DFT results

Q: What does r²SCAN+rVV10 give for an unsupported (100) nanosheet comprising 6 cationic layers of orthorhombic Pbcn-HfO2 (indexed on a 4.9 × 5.7 × 5.2 Å cell, at -3% biaxial strain, bare) (remark: not checked against measurements; it may have no barrier to the lower form; only metastable)?
A: The effective coordination number in cation layer 1 (counted from the face with the higher vacuum level) is 4.9, the effective coordination number in cation layer 2 (counted from the face with the higher vacuum level) is 6.2, the effective coordination number in cation layer 3 (counted from the face with the higher vacuum level) is 5.6, the effective coordination number in cation layer 4 (counted from the face with the higher vacuum level) is 5.9, the effective coordination number in cation layer 5 (counted from the face with the higher vacuum level) is 6.6 and the effective coordination number in cation layer 6 (counted from the face with the higher vacuum level) is 5.0.

Task: estimate the r²SCAN+rVV10 result for a free-standing (110) film of 8 cation layers cut from monoclinic (P21/c) Hf0.5Zr0.5O2 (Hf and Zr in alternate planes, with 1 × (O replaced by 2 Cl) on each face per 38 Å² cell) (remark: not checked against measurements).
Answer: effective coordination number in cation layer 1 (counted from the face with the higher vacuum level) 5.9, effective coordination number in cation layer 2 (counted from the face with the higher vacuum level) 6.7, effective coordination number in cation layer 3 (counted from the face with the higher vacuum level) 6.7, effective coordination number in cation layer 4 (counted from the face with the higher vacuum level) 6.7, effective coordination number in cation layer 5 (counted from the face with the higher vacuum level) 6.7 and effective coordination number in cation layer 6 (counted from the face with the higher vacuum level) 6.7